DFT results

Crystal	Symmetry	Case	Functional	Result	observed
SrMg5Pt2	Immm, No. 71	-	r²SCAN+rVV10	net magnetization 0.00 μ_B/atom	-
Zr6Ga2C	P21/c	dilute Fe solute	GGA-PBEsol	ΔH_sol(Fe on Ga site) -0.35 eV; solution energy of Fe on the Ga site at saturation 0.28 eV; Fe_Ga defect relaxation volume ΔV_rel -4.2 Å3	-
full-Heusler Rh2FeSn	Fm-3m, No. 225	(331) slab	r²SCAN	surface energy γ 1.52 J/m2	-
AgZn2GaSe4	I-42m, No. 121	-	r²SCAN+rVV10	minimum surface energy among terminations of the (001) plane 0.57 J/m2	-
manganese phosphorus trisulfide (MnPS3)	C2/m, No. 12	-	r²SCAN+rVV10	formation energy from the elements -0.67 eV atom⁻¹	-
AgZn2GaS4	I-42m, No. 121	-	DD-RSH-CAM with spin-orbit coupling	theoretical DD-RSH-CAM minimum direct gap minus fundamental gap 0.00 eV	-
Sr3Fe2TeO9	C2/m, No. 12	-	r²SCAN	density 5.80 g/cm³; E_hull (compound itself excluded from the hull) -27 meV per atom; E_coh per atom 5.13 eV atom⁻¹	-
USb	Pm-3m	-	r²SCAN	density 11.25 g/cm³; E_hull (compound itself excluded from the hull) 167 meV per atom; E_coh per atom 4.58 eV atom⁻¹; Fermi-level density of states 0.25 per eV per atom	USb (Fm-3m): cohesive energy = 930 kJ/mol (heats of formation); USb (NaCl type, Fm-3m): density = 9.98 g/cm³